compound, symmetry, case, theory, remark, result
gaseous InH2(OiPr), -, name: dihydrido(isopropoxo)indium, ωB97X-D3(BJ), -, Hirshfeld charge on the In atom 0.56 e; Hirshfeld charge on each lone H on the central In -0.13 e; Hirshfeld charge on the isopropoxo ligand -0.31 e
atomic I adsorbed on Si-terminated C54-TiSi2(111), -, -, detailed balance with unit sticking on optB88-vdW//rev-vdW-DF2, the same calculation in rev-vdW-DF2 missed its lab check on binding energies, log10 of the desorption rate constant in s⁻¹ (200 °C) -11.7; log10 of the desorption rate constant in s⁻¹ (300 °C) -7.3; log10 of the desorption rate constant in s⁻¹ (400 °C) -4.2
wurtzite Al₀.₆₇Sc₀.₃₃N(0001) film sandwiched between two Nb(110) electrodes under short-circuit boundary conditions, -, "thickness 8 cation layers, zigzag-chain ordering of the minority cation, bcc-Nb strained to the film's in-plane lattice, single domain, abrupt interfaces", TASK on r²SCAN+rVV10 geometries, not checked against measurements; the electrode is strained by up to 5.1%, out-of-plane electric field in the film (negative if it opposes the polarization) 0.8 MV/cm
In-Ga-O in the amorphous phase (In:Ga at. ratio 1:1), -, "O atom (neighbours Ga at 1.83 Å (which has 3 O), In at 2.14 Å (5 O), In at 2.21 Å (6 O); 2.89 Å from the defect) at an O vacancy (charge +1; the missing O was bonded to 3 Ga; nearest metals Ga at 1.9 Å, Ga at 2.1 Å, Ga at 2.3 Å, Ga at 3.3 Å and In at 3.4 Å)", r2SCAN meta-GGA, not checked against measurements; a learned potential made the glass; the structure isn't a minimum in HSE06; it may ionize in a larger cell; this form is never the stable one in HSE06, isotropic ¹⁷O hyperfine coupling -49.1 MHz; principal ¹⁷O hyperfine value (smallest in size) -40.7 MHz; principal ¹⁷O hyperfine value (middle in size) -41.3 MHz; principal ¹⁷O hyperfine value (largest in size) -65.4 MHz
unsupported (112) nanosheet comprising 10 cationic layers of t-ZrO₂ (P42/nmc), -, "3.6 x 3.6 x 5.2 Å reference cell for hkl, uncovered surfaces", r²SCAN+rVV10, not checked against measurements; the k-mesh can miss a band edge, "electron affinity (from the bulk band edge, mean of both faces) 2.46 eV"
diamond cubic Si, Fd-3m, "C on Si's site next to interstitial H, net spin 0 μB at charge +1 and 1 μB at charge 0", HSE06 + one-dimensional multiphonon theory, "such values missed their lab check badly, and real capture can be far faster", direct multiphonon capture cross-section at 300 K (hole capture at charge 0) 8e-16 cm²; direct multiphonon capture cross-section at 150 K (hole capture at charge 0) 7.9e-16 cm²; direct multiphonon capture cross-section at 450 K (hole capture at charge 0) 7.6e-16 cm²; direct multiphonon capture coefficient at 300 K (hole capture at charge 0) 1.2e-08 cm³/s; activation energy of the capture cross-section near 300 K (hole capture at charge 0) 0.00 eV
wurtzite AlN co-doped with Ca (16.7% of cation sites) and Ta (8.33% of cation sites), -, "zero stress, one Al₃₆Ca₈Ta₄N₄₈ special quasirandom structure (SQS)", HSE06 hybrid DFT, the same calculation in r2SCAN+rVV10 missed its lab check, electromechanical coupling kt² 9.6 %
6.25 cat.% Ge-doped tetragonal ZrO₂ (P42/nmc) with 3.12% uncompensated O vacancies per O site, -, "zero stress, one Zr₃₀Ge₂O₆₂ special quasirandom structure (SQS)", r2SCAN meta-GGA, not checked against measurements, mean optical permittivity 5.16
"hydroxyl-terminated α-Al₂O₃(0001), 15.3 bridging OH per nm²", -, "reaction O-H* + O-SiHCl2* → (O)2SiHCl* + HCl (later ligand exchange; following O-H* + SiHCl3 → O-SiHCl2* + HCl; the grafted Si is bonded to one O of the surface), A = 1.37 nm² per surface cell", rev-vdW-DF2//r²SCAN+rVV10, r2SCAN+rVV10 missed its lab check on barriers, "activation barrier 0.44 eV; reverse barrier (from the adsorbed products) 0.18 eV; overall barrier (largest rise from any state to a later one, desorption included) 0.55 eV"
dissociative electron attachment to gas-phase Ir(O)H₂ yielding H⁻ and Ir(O)H, -, -, PBE0-D3(BJ)//ωB97X-D3(BJ), not checked against measurements, thermochemical threshold energy at 0 K 2.27 eV
4H-SiC (000-1) surface with the remaining sites H-covered, -, "reaction C2H2(g) → C2H2* (addition to dangling bonds; one C atom bonds to each site) at two neighbouring top atoms (bare C and bare C), A = 0.98 nm² per surface cell", r²SCAN+rVV10, not checked against measurements, adsorption energy before reaction (negative if bound) -0.22 eV; reaction energy (from the separated reactants to the product) -4.38 eV
TiO₂ with a rutile-type crystal structure, -, "film orientation: (111), biaxial strain: -0.5%, SG: C2/m, axes: ideal rutile cell, a ≤ b, T: 0 K, single domain, constant strain", DFT-LDA, the same calculation in r2SCAN+rVV10 missed its lab check; undoped rutile TiO2 comes out much too soft, permittivity between fields of ±1 MV/cm (normal to the film) 216; polarization induced by 1 MV/cm (normal to the film) 19.06 μC/cm²; energy density stored at 1 MV/cm (normal to the film) 8.54 J/cm³
germanium (Ge), "Fd-3m, #227", "lithium interstitial at an intrinsic-type stacking fault with (111) fault plane, +1 charge state, referenced to its preferred site in the bulk", r²SCAN (VASP), not checked against measurements; the reference site may not be converged, "site energy (0.0 Å from the fault's middle, beside 6 Ge) 0.437 eV; site energy (1.6 Å from the fault's middle, beside 6 Ge) -0.110 eV; site energy (1.6 Å from the fault's middle, beside 2 Ge) 0.416 eV; site energy (4.5 Å from the fault's middle, beside 4 Ge) -0.022 eV; site energy (5.3 Å from the fault's middle, beside 4 Ge) -0.013 eV; site energy (13.1 Å from the fault's middle, beside 6 Ge) 0.481 eV"
S-loss channel forming MoF⁻ in DEA to gaseous MoSF, -, -, PBE0-D3(BJ)//ωB97X-D3(BJ), not checked against measurements; a ground state's spin is unsure, thermochemical threshold energy at 0 K 3.84 eV
platinum dialuminide (PtAl₂), "Fm-3m, #225", "migration of the fluorine interstitial, rate-limiting transition state for 3D diffusion, F adjacent to 3 Al", r2SCAN meta-GGA, "rough, from a coarse k-mesh", relaxation volume 6.1 Å³
hydroxylated hexagonal La₂O₃(0001) with a surface OH concentration of 10.0 × 10¹⁴ cm⁻², -, "reaction O-H* + HfCl4 → O-HfCl3* + HCl (first ligand exchange), A = 1.20 nm² per surface cell", r²SCAN+rVV10, not checked against measurements, "reaction energy (from the separated reactants to the separated products, at the best site found) -2.81 eV"
"initially bare diamond(100), with symmetric dimers (2×1), after adsorbing 7.9 F per nm²", -, "removal of one surface atom as CF2(g), 1.01 nm² cell", HSE06//r²SCAN+rVV10, not checked against measurements; an upper bound; r2SCAN+rVV10's magnetism here may be an artefact, "removal energy (at the easiest site found, with any ligands taken from the surface) 8.35 eV"
epitaxial Al strained to the in-plane lattice of Rh(100), -, 2 monolayers, r²SCAN+rVV10, -, work function 4.60 eV; shortest distance from the first layer to substrate Rh 2.54 Å; Bader charge per atom of the first layer 1.44 e; magnitude of the top layer's Hirshfeld spin moment per atom 0.00 μB
gaseous WOBr2, -, name: dibromooxotungsten, ωB97X-D3(BJ), a ground state's spin is unsure, zero-point energy 0.124 eV
amorphous In-Ga-Zn-O (In:Ga:Zn = 5:1:6), -, "O atom (bonded to 3 In and 1 Ga; 2.81 Å from the defect) at an O vacancy holding two H (charge 0; as two H on metals; the missing O was bonded to 1 In and 3 Zn; nearest metals Zn at 1.9 Å, Zn at 1.9 Å, In at 2.1 Å, Zn at 2.2 Å and In at 3.6 Å)", r2SCAN meta-GGA, "such values missed their lab check; a learned potential made the glass; the sign means little, as η is near 1", quadrupole coupling C_Q of ¹⁷O 3.03 MHz; field-gradient asymmetry η 0.94
intermediate in the aqueous cleavage of the Si-O bond of Si(OH)3-OGa(OH)2(H2O) (a cluster model of a silicate of Ga) by H3PO4, -, "3 further explicit waters, etchant at 1 mol/L, associative path; at this point: adduct", B3LYP-D4/C-PCM, -, Si-O distance (bond to the leaving group) 1.915 Å
Si₃₂C₁₆O₄₈H₃₂ supercell representing OSG (SiCOH) with one CH₂ bridge per three oxygen bridges, -, "one CH4 molecule, bottleneck of one simulation box, ring composition Si11C5O6, nearest atom of the unperturbed glass 1.43 Å from the center, minimum guest–host separation r(H···H) = 1.79 Å", transition-state theory on r²SCAN+rVV10, not checked against measurements; the glass is a bond-switching model; uncertain by an order of magnitude or more; a real film may be far more permeable, "log10 of the permeability in mol/(m s Pa) (that cell's, dilute gas, 25 °C) -38.1; log10 of the permeability in mol/(m s Pa) (that cell's, dilute gas, 200 °C) -29.5; log10 of the permeability in mol/(m s Pa) (that cell's, dilute gas, 400 °C) -25.1"
amorphous In-Ga-Zn-O (In:Ga:Zn = 5:1:3), -, "O atom (neighbours Zn at 1.99 Å (which has 4 O), In at 2.18 Å (6 O), In at 2.20 Å (5 O), In at 2.20 Å (5 O); 2.79 Å from the defect) at an O vacancy holding one H (charge +1; as H on metal; the missing O was bonded to 3 In and 1 Zn; nearest metals Zn at 1.8 Å, In at 2.2 Å, In at 2.3 Å, In at 2.5 Å and In at 3.6 Å)", LAK ΔSCF on r²SCAN geometries, "not checked against measurements; a learned potential made the glass; without the cell's charged background, about 0.2 eV higher per unit of positive charge", core-level O 1s binding-energy shift (relative to its element's mean in the defect-free film) -0.10 eV
NbPt₃, "Pmmn, #59", "r2SCAN-relaxed structure, a < c < b", PBEsol + Boltzmann transport with a constant mean free path, not checked against measurements, "transverse orbital magnetoresistance Δρ/ρ (averaged over three axes, with field times mean free path at 100 T nm) 1.3 %; transverse orbital magnetoresistance Δρ/ρ (averaged over three axes, with field times mean free path at 1000 T nm) 41 %; longitudinal orbital magnetoresistance Δρ/ρ (averaged over three axes, with field times mean free path at 100 T nm) 0.67 %; longitudinal orbital magnetoresistance Δρ/ρ (averaged over three axes, with field times mean free path at 1000 T nm) 16 %"